r2SCAN+rVV10 predicts that Sr-doped t-ZrO$_{2}$ (P42/nmc) with 3.12% cation substitution, 1.56% charge-compensating and 1.56% uncompensated O vacancies per O site (σ = 0, single SQS configuration, Zr$_{31}$SrO$_{62}$) has a ρ of 6.008 g/cm³ and an effective frequency of the polar phonons of 202 cm-1.
r2SCAN+rVV10 predicts that wurtzite ZnS with Cd on 33.3% of the cation sites (stress-free, one quasi-random Zn32Cd16S48 cell) has a ρ of 4.451 g/cm³, an effective polar phonon frequency for E ⊥ c of 261 cm-1 and an effective polar phonon frequency (∥ c) of 257 cm-1.
DFT (PBEsol) gives randomly placed Ge atoms on W sites in W [Im-3m] (3.0 per 100 lattice sites) a mass density of 19.3 g/cm³ and a volume dilatation referred to a perfect lattice of as many sites (uncertain by no less than 0.5 percentage points) of -0.2 %.
rev-vdW-DF2 predicts that solid C12H24B3N3 (SMILES C1CCN2B(C1)N1CCCCB1N1CCCCB21) (molecular crystal, C2/c, Z = 4 (primitive cell), ordered model of the disordered structure) has a mass density of 1.236 g/cm³ and a unit-cell length along the unique axis of 17.514 Å.
r2SCAN+rVV10 predicts that polar orthorhombic (Pca21) HfO2 with Sn on 6.25% of the cation sites ((001) film at 0% biaxial strain, one quasi-random Hf30Sn2O64 cell) has a ρ of 10.365 g/cm³ and an effective frequency of the polar phonons of 310 cm-1.
DFT (PBEsol) predicts that randomly distributed substitutional Nb on Ir sites in cubic iridium [Fm-3m] (2.9 defects per 100 lattice sites) has a mass density of 22.2 g/cm³ and a volume dilatation referred to a perfect lattice of as many sites (uncertain by no less than 0.5 percentage points) of 0.6 %.
rev-vdW-DF2 gives solid Re(C12H21N2)O3 (C12H21N2 has SMILES Cc1c(C(C)(C)C)n[n-]c1C(C)(C)C) (crystal of discrete molecules packed in P21/c, 4 f.u. in the primitive cell) a mass density of 1.962 g/cm³ and a unit-cell length along the unique axis of 9.047 Å.
r2SCAN+rVV10 predicts that m-phase HfO$_{2}$ (P21/c) containing magnesium at 3.12% and molybdenum at 3.12% of all cations (σ = 0, single SQS configuration, Hf$_{30}$MgMoO$_{64}$) has a ρ of 9.898 g/cm³ and an effective frequency of the polar phonons of 341 cm-1.
DFT (PBEsol) gives randomly distributed substitutional As on Mo sites in cubic molybdenum [Im-3m] (3.0 defects per 100 lattice sites) a mass density of 10.4 g/cm³ and a volume dilatation referred to a perfect lattice of as many sites (uncertain by no less than 0.5 percentage points) of -0.3 %.
r2SCAN+rVV10 gives m-phase HfO$_{2}$ (P21/c) containing lanthanum at 6.25% and vanadium at 6.25% of all cations (σ = 0, single SQS configuration, Hf$_{28}$La$_{2}$V$_{2}$O$_{64}$) a ρ of 9.479 g/cm³ and an effective frequency of the polar phonons of 316 cm-1.
r2SCAN+rVV10 predicts that P42/nmc-phase Hf$_{0.5}$Zr$_{0.5}$O$_{2}$ whose cation sites are 6.25% Al and whose anion sites are 3.12% H (σ = 0, single SQS configuration, Hf$_{15}$Zr$_{15}$Al$_{2}$O$_{62}$H$_{2}$) (remark: the tetragonal cell is distorted, and is tetragonal only on average) has a ρ of 7.969 g/cm³.
r2SCAN+rVV10 gives tetragonal (P42/nmc) HfO2 with Tm on 6.25% of the cation sites and compensating vacancies on 1.56% of the O sites (stress-free, one quasi-random Hf30Tm2O63 cell) a ρ of 10.526 g/cm³ and an effective frequency of the polar phonons of 171 cm-1.